Simulation summary

formula & symmetry & case & method & remark & ¹³C Fermi contact term a [MHz] & dipolar ¹³C hyperfine coupling constant T (A∥ = a_iso + 2T) [MHz] & net unpaired spin inside the atomic Voronoi polyhedron [electrons] \\
\hline
C & Fd-3m & Cr on C's site, charge 0, spin 1, about Td symmetry, nucleus: C with 4 C at 1.54 to 1.55 Å, 4.38 Å from the atom with the most spin, mean of 12 alike & DD-PBE0 on HSE06 geometries & - & 0.28 & 0.22 & 0.000 \\
4H-carborundum & - & B–Mg defect pair (B_C–Mg_Si), 4H polytype, charge 0, spin 1/2, on the hexagonal site of Si and the quasi-cubic site of C, about C1 symmetry, nucleus: C with 3 Si at 1.86 Å and 1 Mg at 2.15 Å, with the most spin & DD-PBE0 on HSE06 geometries & this charge is never the stable one & 32.8 & 40.4 & 0.419 \\